Calculations on the rubidium thallium bromide RbTl4Br5 (R-3m) with HSE06 hybrid DFT yield a theoretical lowest direct bandgap of 3.15 eV.
Calculations on tetragonal BiOCl (P4/nmm) with HSE06 hybrid DFT yield a theoretical lowest direct bandgap of 4.11 eV. When it is measured, the smallest direct gap is 3.5 eV (298 K, optical absorption).
Calculations on CsLa2CuSe6 (C2/m) with HSE06 hybrid DFT yield a theoretical lowest direct bandgap of 0.89 eV.
Calculations on CsCo2Te2 (Cmmm) with r2SCAN meta-GGA yield a theoretical lowest direct bandgap of 0.45 eV.